Computed values

1. Mo2S6W [No. 8], 2D sheet, layer count 2: PBE+D3(BJ) (remark: doubtful) EA 4.08 eV
2. Janus PtSSe [P3m1], sheet, 2 layers: DFT-LDA (remark: doubtful) EA 5.31 eV
3. 3C-carborundum(110) [No. 216], H-terminated 9.3 Å slab: optB88-vdW EA 3.15 eV
4. GeSb2Se2Te2 [No. 160], 2D sheet, 1-layer slab: optB88-vdW (remark: doubtful) EA 4.94 eV
5. Ge2SiH, sheet, with F for the outermost H: HSE06 hybrid DFT EA 6.05 eV
6. AlGa2N3(100) [No. 44], slab thickness = 9.5 Å: DFT (PBEsol) EA 3.87 eV
7. hafnium(IV) oxide (HfO2) [No. 137], (100) face, slab thickness = 10.8 Å: rev-vdW-DF2 EA 2.32 eV; vs experiment: HfO2 (phase not stated): electron affinity = 2.7 eV
8. Al2PAs [R3m], (11-20) surface, 7.9 Å film: r2SCAN meta-GGA EA 4.29 eV
9. GeSc2Te4 [I-4m2], (100) surface, 14.6 Å film: r2SCAN meta-GGA EA 4.19 eV
10. zinc-blende gallium monoarsenide(110), slab thickness = 10.1 Å: DFT (PBEsol) EA 4.26 eV; vs experiment: electron affinity = 4.07 eV (single crystal, (110) face, photoelectric threshold minus gap)
11. orthorhombic caesium lead bromide(010) [No. 62], slab thickness = 7.0 Å: PBEsol+D3 EA 3.01 eV
12. ZrTiO4 [P2/c], (001) surface, 5.1 Å film: PBE+U EA 2.82 eV
13. Al3AsPSb(010) [No. 8], slab thickness = 8.2 Å: HSE06@PBE EA 3.99 eV
14. zinc telluride (ZnTe) [No. 181], (10-10) face, slab thickness = 9.9 Å: DFT (PBEsol) EA 3.94 eV; vs experiment: ZnTe (zincblende, F-43m): electron affinity = 3.53 eV (300 K)
15. PbO, neutral O vacancy in a sheet, 36-atom cell: DFT (PBE) EA 2.08 eV
16. BiSbSeTe2, sheet: rVV10 (remark: doubtful) EA 4.93 eV